DFT results

Calculations on CdZn4S4Se (R3m, No. 160) with rev-vdW-DF2+U yield a calculated minimum direct band gap of 0.721 eV. Calculations on HfZrS4 (C2/m) (-4.5% uniaxial strain along [010], other dimensions held) with HSE12s yield a calculated minimum direct band gap of 1.300 eV. Calculations on RbK2NaBr4 (P2/m) (on the lattice of RbK2NaI4) with GW (G0W0 from r2SCAN) yield a calculated minimum direct band gap of 6.718 eV. With optB88-vdW, we obtain for Pb4GeTe5 (I4/mmm, No. 139) a calculated minimum direct band gap of 0.726 eV. With HSE06, we obtain for In3AlP3Sb (Cm, No. 8) a calculated minimum direct band gap of 0.744 eV. Calculations on CsNaSe (P-6m2, No. 187) with HSE06 yield a calculated minimum direct band gap of 2.556 eV, a hole conductivity effective mass (directional harmonic mean) of 0.811 m0, a G_Hill of 8.93 GPa, an aggregate Young's modulus Y (VRH) of 22.80 GPa, a C11 of 38.29 GPa and a C12 of 18.70 GPa. With DD-r2SCANH, we obtain for AgTlGeF6 (P312) (-4.5% biaxial strain in the (0001) plane, other dimensions held) a calculated minimum direct band gap of 7.626 eV. With evGW0@r2SCAN, we obtain for Cd2Be2S3Se (R3m) a calculated minimum direct band gap of 2.917 eV.